Calculated properties

ZnAl3 (Cmmm) by r²SCAN → mean Bader charge (Zn) -0.55 e, mean Bader charge (Al) 0.18 e
Cs3ScAs2 (Ibam) by r²SCAN+rVV10 → mean Bader charge (Cs) 0.68 e, mean Bader charge (Sc) 1.62 e, mean Bader charge (As) -1.84 e
CaLa₂Ag₆ (P6/mmm) by r²SCAN → mean Bader charge (Ca) 1.41 e, mean Bader charge (La) 1.47 e, mean Bader charge (Ag) -0.72 e
Ni2Zn (P2/m) by r²SCAN → mean Bader charge (Ni) -0.13 e, mean Bader charge (Zn) 0.26 e
K₃Ag₃Ta₂Se₈ (C2/c) by r²SCAN+rVV10 → mean Bader charge (K) 0.84 e, mean Bader charge (Ag) 0.22 e, mean Bader charge (Ta) 1.76 e, mean Bader charge (Se) -0.84 e
CsAcPo₂ (R3̄m) by r²SCAN+rVV10 → mean Bader charge (Cs) 0.75 e, mean Bader charge (Ac) 1.86 e, mean Bader charge (Po) -1.30 e
K₄AuI₃ (Cmmm) by r²SCAN+rVV10 → mean Bader charge (K) 0.82 e, mean Bader charge (Au) -0.82 e, mean Bader charge (I) -0.82 e
CsSm₂CuSe₄ (Cmcm) by r²SCAN+rVV10 → mean Bader charge (Cs) 0.77 e, mean Bader charge (Sm) 1.87 e, mean Bader charge (Cu) 0.35 e, mean Bader charge (Se) -1.21 e
YCuSnSe₂S (Cmcm) by r²SCAN → mean Bader charge (Y) 1.94 e, mean Bader charge (Cu) 0.34 e, mean Bader charge (Sn) 1.09 e, mean Bader charge (Se) -1.08 e, mean Bader charge (S) -1.19 e
Ca₂Zn₇In (P4̄m2) by r²SCAN → mean Bader charge (Ca) 1.40 e, mean Bader charge (Zn) -0.37 e, mean Bader charge (In) -0.19 e
Pt2AuBi4 (Fd-3m) by r²SCAN+rVV10 → mean Bader charge (Pt) -0.91 e, mean Bader charge (Au) -0.56 e, mean Bader charge (Bi) 0.60 e
YSn₃ (Cmcm) by r²SCAN → mean Bader charge (Y) 1.55 e, mean Bader charge (Sn) -0.52 e
Ba₃MnUS₆ (R3̄c) by r²SCAN+rVV10 → mean Bader charge (Ba) 1.48 e, mean Bader charge (Mn) 1.23 e, mean Bader charge (U) 2.06 e, mean Bader charge (S) -1.29 e
RbHSeO₄ (P2₁2₁2₁) by r²SCAN → mean Bader charge (Rb) 0.91 e, mean Bader charge (H) 0.66 e, mean Bader charge (Se) 2.93 e, mean Bader charge (O) -1.12 e
LaFe₃Si₂ (P6₃/mmc) by r²SCAN → mean Bader charge (La) 1.45 e, mean Bader charge (Fe) -0.10 e, mean Bader charge (Si) -0.58 e
HgCd(SCN)4 (I-4) by r²SCAN → mean Bader charge (Hg) 0.65 e, mean Bader charge (Cd) 1.40 e, mean Bader charge (C) 0.61 e, mean Bader charge (N) -1.40 e, mean Bader charge (S) 0.28 e
Ca₂AuGa₃ (Fmmm) by r²SCAN → mean Bader charge (Ca) 1.39 e, mean Bader charge (Au) -1.33 e, mean Bader charge (Ga) -0.48 e
K₃Li₃MgBr₈ (R3̄m) by r²SCAN+rVV10 → mean Bader charge (K) 0.83 e, mean Bader charge (Li) 0.92 e, mean Bader charge (Mg) 1.72 e, mean Bader charge (Br) -0.87 e
La₂NiFeO₆ (C2/m) by r²SCAN+U → mean Bader charge (La) 2.16 e, mean Bader charge (Ni) 1.40 e, mean Bader charge (Fe) 1.93 e, mean Bader charge (O) -1.27 e
Y2Ti2O5S2 (I4/mmm) by r²SCAN → mean Bader charge (Y) 2.13 e, mean Bader charge (Ti) 2.33 e, mean Bader charge (O) -1.25 e, mean Bader charge (S) -1.33 e
Ba₃AcSb₃ (Cc) by r²SCAN+rVV10 → mean Bader charge (Ba) 1.26 e, mean Bader charge (Ac) 1.71 e, mean Bader charge (Sb) -1.82 e
Y₈PtIn₂ (C2/m) by r²SCAN → mean Bader charge (Y) 1.03 e, mean Bader charge (Pt) -3.23 e, mean Bader charge (In) -2.50 e
NaNb₆O₁₅F (Amm2) by r²SCAN → mean Bader charge (Na) 0.91 e, mean Bader charge (Nb) 2.92 e, mean Bader charge (O) -1.18 e, mean Bader charge (F) -0.71 e
YScCu10 (Pmmm) by r²SCAN → mean Bader charge (Y) 1.74 e, mean Bader charge (Sc) 1.65 e, mean Bader charge (Cu) -0.34 e
CrFe14Ge (Cmmm) by r²SCAN → mean Bader charge (Cr) 0.54 e, mean Bader charge (Fe) 0.00 e, mean Bader charge (Ge) -0.49 e
HfCoSn (P6̄2m) by r²SCAN → mean Bader charge (Hf) 1.49 e, mean Bader charge (Co) -1.09 e, mean Bader charge (Sn) -0.39 e
CaMg4Rh (Pmma) by r²SCAN → mean Bader charge (Ca) 1.28 e, mean Bader charge (Mg) 0.82 e, mean Bader charge (Rh) -4.57 e
AgGa₄Al₃ (C2/m) by r²SCAN → mean Bader charge (Ag) -0.82 e, mean Bader charge (Ga) -0.31 e, mean Bader charge (Al) 0.68 e
K₂AgBr₄ (P4/mmm) by r²SCAN+rVV10 → mean Bader charge (K) 0.85 e, mean Bader charge (Ag) 0.58 e, mean Bader charge (Br) -0.57 e
YCuSn₃ (Pbcm) by r²SCAN → mean Bader charge (Y) 1.55 e, mean Bader charge (Cu) -0.39 e, mean Bader charge (Sn) -0.39 e
Sc₄GeSiC (Cmcm) by r²SCAN → mean Bader charge (Sc) 1.60 e, mean Bader charge (Ge) -2.08 e, mean Bader charge (Si) -2.13 e, mean Bader charge (C) -2.20 e
Li₄PtHfO₆ (C2) by r²SCAN → mean Bader charge (Li) 0.90 e, mean Bader charge (Pt) 1.45 e, mean Bader charge (Hf) 2.65 e, mean Bader charge (O) -1.29 e